Simulation summary

AgCuLaSi₂ (I4̄m2); DFT-r2SCAN; resistivity times mean free path along worst axis 18.7 ×10⁻¹⁶ Ω m²
V₂PdNiO₈ (P3̄m1); r2SCAN+U; field gradient Vzz (Ni) 0.27 ×10²¹ V/m²; field gradient's asymmetry (Ni) 0.00; quadrupole coupling size (Ni) 1.06 MHz; highest NQR line (Ni) 0.531 MHz; field gradient Vzz (V) 2.28 ×10²¹ V/m²; field gradient's asymmetry (V) 0.00
BiInZr (P4/nmm); r2SCAN+rVV10; interband ε2 (3 eV) 18; interband ε2 (5 eV) 8.2
AlAgF₅ (Immm); DFT-r2SCAN; mean spins with what they induce (Ag) 1 μB
Au₂Pd₃Mg (P6̄2m); DFT-r2SCAN; volume 16.0 Å³ per atom
BaSrCa2Pt (P4/mmm); DFT-r2SCAN; field gradient Vzz (Ba) -9.24 ×10²¹ V/m²; field gradient's asymmetry (Ba) 0.00; quadrupole coupling size (Ba) 52.7 MHz; highest NQR line (Ba) 26.4 MHz; field gradient Vzz (Sr) -1.11 ×10²¹ V/m²; field gradient's asymmetry (Sr) 0.00
InMg₆Ba₂ (C2/m); DFT-r2SCAN; absorption of a small sphere in water (400 to 700 nm) 20 μm²/μm³; absorption of a small sphere in water (700 to 1350 nm) 4.8 μm²/μm³
MoTe₂O₇ (P2₁/c); DFT-r2SCAN; distance to the next valence band 0.00 eV